DFT results

formula, symmetry, system, functional, remark, result
β′-MoO3, P21/c, "Lu substituting for Mo (site 1 of 2), 1 in 8", DFT (LDA), -, total spin moment per cell 2.998 μB; highest spin magnetic moment among all atomic sites 0.642 μB
Cr₇Mo, R3̄m, "chromium-site vanadium (site 3 of 3), 1 out of 28", DFT-r2SCAN, -, electronic density of states near the Fermi level (within about 0.4 eV) 0.672 states/eV per atom
(101̄1)-oriented ZnNi₄ surface, R3̄m, 8.6 Å thin film, DFT-r2SCAN, -, surface formation energy 2.06 J m⁻²
(100)-oriented PoGa₂Se₄ surface, I4/m, 11.3 Å thin film, DFT (LDA), -, ionisation energy 5.37 eV
Zn₄AuAgZr₂, Amm2, -, DFT-PBEsol, -, electronic density of states near the Fermi level (within about 0.4 eV) 0.490 states/eV per atom; mixing enthalpy with respect to Cmcm ZrAuZn₂ and Cmcm ZrAgZn₂ 1.866 meV per atom
PdLaGeN, P4/nmm, -, DFT-PBEsol, -, electronic density of states near the Fermi level (within about 0.4 eV) 0.370 states/eV per atom
Co2PdNi, P-6m2, -, SevenNet-0 (machine-learned potential), without LO-TO splitting, maximum zone-center phonon frequency (no LO-TO splitting) 303 cm-1
Zn₂SiO₄, I4̄2d, "Fe_Zn center, 1 out of 12", r2SCAN+rVV10, -, substitution energy E_sub 1.01 eV
ScYO₂, R3̄m, "Bi_Sc center, 1 out of 7", DFT-r2SCAN, "doubtful: the moment doesn't fit the electron count, so bands are partly filled on this k-mesh", total spin moment per cell 1.111 μB; highest spin magnetic moment among all atomic sites 0.059 μB
K2Zn3O4, C2/c, "neutral H interstitial, 36-atom cell, from the pure elements", DFT-r2SCAN, -, energy of formation 1.42 eV
TaTi2SiC4, P3m1, "N substituting for C (next to 3 Si and 1 Ta), 1 in 16", DFT-PBEsol, -, electronic density of states near the Fermi level (within about 0.4 eV) 0.253 states/eV per atom
Al₃CuCo₃Ru, P4mm, "neutral Ru_Al center (next to 8 Al, 4 Co, 1 Cu and 1 Ru), 32-atom supercell, elemental reference states", SOGGA, doubtful: it includes the strain energy of another functional's geometry, energy of formation 0.98 eV
(110)-oriented NiZrHf₂ surface, P4/mmm, 8.9 Å thin film, DFT-PBEsol, -, electronic density of states near the Fermi level (within about 0.2 eV) 1.030 states/eV per atom
GaCs₂H₄F, P4/mmm, -, vdW-DF3-opt1, -, volume per atom 19.4 Å^3/atom
TiHf₂CN₂, P3̄m1, "neutral N_C center, calculated in a cell of 24 atoms", DFT-PBEsol, -, electronic density of states near the Fermi level (within about 0.4 eV) 0.326 states/eV per atom
Ni₆Pt₅Mn, Cmmm, -, DFT-r2SCAN, doubtful, volume per atom 13.0 Å^3/atom